When WCuNi2 (No. 119) is calculated with LDA, the E_form is 0.10 eV/atom.